At the DFT (PBEsol) level, Au2SnBi (Pmmn) shows a volume per atom of 23.8 Å³ per atom. According to SevenNet-l3i5 (machine-learned potential), Cr$_2$TiTa$_2$C$_5$ (R3m, No. 160) has a wavenumber of the lowest-lying optical phonon at the Brillouin zone centre (negative if imaginary) of 53.82 1/cm.